Simulation summary

TiW7 in Im-3m, dilute Cu solute
functional: r2SCAN
remark: it replaces W; with a chemical potential of -0.02 eV for the replaced atom
enthalpy of solution from the pure element: 1.65 eV

ScPSe3S in P-1, point defect Mg_Sc
functional: HSE06
remark: further charges may be stable
(−1/0) acceptor level above the valence band: 0.54 eV
(−1/0) acceptor level below the conduction band: 1.46 eV

La3AlO6 in Cmc21, interstitial La
functional: DD-RSH-CAM
(−1/0) acceptor level above the valence band: 6.85 eV
(−1/0) acceptor level below the conduction band: 0.30 eV

Cu4Mo5O17(1-10) in P-1, O-terminated, with Cu, O and 2 O beneath
functional: r2SCAN
isotropic surface stress f (tensile positive): -0.4 N/m